{"compound": "clean (111) surface of iridium", "system": "N atom (bonded to 2 C and Hf) of intact adsorbed HfCp(NMe2)3, adsorption density 0.98 nm⁻²", "method": "r²SCAN+rVV10", "remark": "partly dissociated, with a bond stretched by over 18%", "length of the shortest nitrogen–carbon bond [angstrom]": 1.44, "N-C bond length (max) [angstrom]": 1.45, "N–Hf bond length [angstrom]": 2.09, "Δz above the uppermost heavy atom of the adsorbate-free surface [angstrom]": 4.4}
{"compound": "clean AlN(10-10)", "system": "N atom (in C2H6N; bonded to 2 C, and to Al of the surface) of reacted ZrCp(NMe2)3 (split into C9H17N2Zr (on Al and N) and C2H6N (on Al)), adsorption density 0.59 nm⁻²", "method": "r²SCAN+rVV10", "remark": "other products may be lower", "length of the shortest nitrogen–carbon bond [angstrom]": 1.43, "N-C bond length (max) [angstrom]": 1.45, "N(adsorbate)-Al(surface) bond distance [angstrom]": 1.86, "Δz above the uppermost heavy atom of the adsorbate-free surface [angstrom]": 1.8}
{"compound": "ZrO2(001) (monoclinic, hydroxylated, bridging OH at 7.5 nm⁻²)", "system": "N atom (in C6H16HfN2; bonded to 2 C and Hf, and to Zr of the surface) of the adsorbed product of the step O-H* + O-Hf(NEtMe)3* → (O)2Hf(NEtMe)2* + HNEtMe (earlier: Hf(NEtMe)4 binds at O-H and loses NEtMe as HNEtMe), adsorption density 0.93 nm⁻²", "method": "r²SCAN+rVV10", "remark": "the product may have lower forms", "length of the shortest nitrogen–carbon bond [angstrom]": 1.46, "N-C bond length (max) [angstrom]": 1.48, "N–Hf bond length [angstrom]": 2.22, "N(adsorbate)-Zr(surface) bond distance [angstrom]": 2.43, "Δz above the uppermost heavy atom of the adsorbate-free surface [angstrom]": 1.2}
{"compound": "hydroxylated monoclinic HfO2(-111), with 2.3 terminal OH, 2.3 bridging OH and 2.3 H2O per nm²", "system": "N atom (in C6H18N3Sn; bonded to 2 C and Sn; accepting an H bond from O) of the adsorbed product of the step O-H* + Sn(NMe2)4 → O-Sn(NMe2)3* + HNMe2, coverage 0.76 per nm²", "method": "r²SCAN+rVV10", "remark": "the product may have lower forms", "length of the shortest nitrogen–carbon bond [angstrom]": 1.44, "N-C bond length (max) [angstrom]": 1.46, "N–Sn bond length [angstrom]": 2.12, "H···acceptor distance of the hydrogen bond accepted from O [angstrom]": 1.69, "Δz above the uppermost heavy atom of the adsorbate-free surface [angstrom]": 1.2}